Computed values

| compound | space group | case | theory | magnetization M [μB/atom] |
|---|---|---|---|---|
| trigonal Co3CrSb4 | P-3m1 | spins parallel | WC | 0.39 |